Calculated properties

Within hybrid DFT (HSE06), Ca16Bi31SbO64 in Cm is found to have a theoretical band gap with SOC of 2.68 eV. Within hybrid DFT (HSE06), Pb7SiO16 in Immm is found to have a theoretical band gap with SOC of 0.25 eV. Within r2SCANh, Mo2WSc18O36 in P-3 is found to have a theoretical band gap with SOC of 3.66 eV, a mass density of 4.56 g/cm^3 and an energy above the lowest-energy combination of other phases of 8 meV/atom. Al27Cu9As18Se17S in Pmm2 was studied in r2SCANh, where its theoretical band gap with SOC equals 1.98 eV, its mass density equals 4.20 g/cm^3 and its energy above the lowest-energy combination of other phases equals 13 meV/atom. Lu8Y7AlO16(O2)8 in Cm was studied in hybrid DFT (HSE06), where its theoretical band gap with SOC equals 5.40 eV. VNb7Gd8O32 in C2 was studied in hybrid DFT (HSE06), where its theoretical band gap with SOC equals 4.58 eV. Within r2SCANh, CdZn31O16Se16 in C2 is found to have a theoretical band gap with SOC of 1.72 eV, a mass density of 5.76 g/cm^3 and an energy above the lowest-energy combination of other phases of 114 meV/atom. TiK16Si7Se8S16 in Cm was studied in hybrid DFT (HSE06), where its theoretical band gap with SOC equals 2.95 eV. Within r2SCANh, Cu8Ga7AsO16 in C2/m is found to have a theoretical band gap with SOC of 2.53 eV, a mass density of 6.20 g/cm^3 and an energy above the lowest-energy combination of other phases of 68 meV/atom. Al15Ga32SbO72 in P3 was studied in hybrid DFT (HSE06), where its theoretical band gap with SOC equals 2.61 eV. In32Sc15BiO72 in P3 was studied in hybrid DFT (HSE06), where its theoretical band gap with SOC equals 2.66 eV. Within r2SCANh, Al31Ge16SbS16 in P2 is found to have a theoretical band gap with SOC of 1.36 eV, a mass density of 3.11 g/cm^3 and an energy above the lowest-energy combination of other phases of 75 meV/atom. Mg23Zn8SnS32 in P-42m was studied in r2SCANh, where its theoretical band gap with SOC equals 2.27 eV, its mass density equals 2.61 g/cm^3 and its energy above the lowest-energy combination of other phases equals 56 meV/atom. Within hybrid DFT (HSE06), Mo15Zr8TeO64 in Cm is found to have a theoretical band gap with SOC of 4.15 eV. Within HSEsol, Al7Cd16Ag8SbS32 in I-42m is found to have a theoretical band gap with SOC of 1.45 eV, a mass density of 4.52 g/cm^3 and an energy above the lowest-energy combination of other phases of 22 meV/atom. Within r2SCANh, BeZn7Mg16Se16S8 in Pm is found to have a theoretical band gap with SOC of 3.72 eV, a mass density of 3.49 g/cm^3 and an energy above the lowest-energy combination of other phases of 35 meV/atom.